DFT results

With r2SCAN meta-GGA, we obtain for LiScNiSn (space group F-43m, #216) a net magnetization of 0.0 Bohr magnetons per atom.
Calculations on CdI2-type ZrTe₂ with r2SCAN+rVV10 yield an area-normalized exfoliation energy of 21.3 meV/Å^2.
Calculations on Y4NiMn3O12 (space group P-1) with r2SCAN+U yield a compression modulus of 184 GPa.
With r2SCAN meta-GGA, we obtain for AgZnAl (space group Amm2) a shear modulus G of 49 GPa and a Young's modulus of elasticity of 126 GPa.
With r2SCAN meta-GGA, we obtain for Ba₆Al₂O₈(O₂) (space group I4/m, #87) a r2SCAN-calculated ε_inf of 3.53.
With HSE06 hybrid DFT, we obtain for Nb₃Sb₃Te₄ (space group I-42m, #121) a calculated band gap Eg of 0.0 eV.
With r2SCAN+rVV10, we obtain for InIBr (space group C2, #5) a formation enthalpy of -0.7 eV per atom.
Calculations on ErIrGa (space group Pnma) with r2SCAN meta-GGA yield a formation enthalpy of -1.0 eV per atom.